1. MnPdAs (F-43m): r2SCAN maximum local moment m<sub>max</sub> 4.10 μB, saturation magnetic polarisation J<sub>s</sub> 0.92 T, magnitude of the spin polarisation of the Fermi-level density of states 49 %, energy advantage of parallel spin alignment over the best alternative arrangement 113 meV per magnetic atom
2. BaMnCuAs<sub>2</sub> (P4/nmm): r2SCAN maximum local moment m<sub>max</sub> 3.92 μB, saturation magnetic polarisation J<sub>s</sub> 0.00 T, magnitude of the spin polarisation of the Fermi-level density of states 0.00 %, energy advantage of parallel spin alignment over the best alternative arrangement -394 meV per magnetic atom
3. Ti4Cu2In5 (P2/m): r2SCAN maximum local moment m<sub>max</sub> 0.66 μB, saturation magnetic polarisation J<sub>s</sub> 0.00 T, magnitude of the spin polarisation of the Fermi-level density of states 0.00 %, energy advantage of parallel spin alignment over the best alternative arrangement -9 meV per magnetic atom
4. Bi<sub>3</sub>Nb<sub>12</sub>VO<sub>36</sub> (P1): r2SCAN (remark: the magnetic order is undecided) maximum local moment m<sub>max</sub> 1.50 μB, saturation magnetic polarisation J<sub>s</sub> 0.03 T, energy advantage of parallel spin alignment over the best alternative arrangement 0.0 meV per magnetic atom